Computed values

[DFT (LDA)] SnGeSeTe (space group R3m), S substituting for Te, 1 in 7: calculated largest gap near EF = 0.317 eV, calculated occupied-unoccupied gap = 0.317 eV
[r2SCAN+D3(BJ)-ATM] Mg2BiSb3O12 (space group Cmm2), neutral Mg monovacancy (site 1 of 2), supercell size: 36 atoms (remark: doubtful: the moment doesn't fit the electron count, so bands are partly filled on this k-mesh): calculated largest gap near EF = 0.760 eV, calculated occupied-unoccupied gap = 0.000 eV
[DFT-HSE06] Ga3Al2AsSb4 (space group Imm2), neutral Ga-on-Al antisite (next to 2 As and 2 Sb), supercell size: 50 atoms: calculated largest gap near EF = 1.066 eV, calculated occupied-unoccupied gap = 1.066 eV
[DFT-PBE] HfGeO4 (space group Cmmm), Ag substituting for Ge, 1 in 4: calculated largest gap near EF = 1.412 eV, calculated occupied-unoccupied gap = 0.000 eV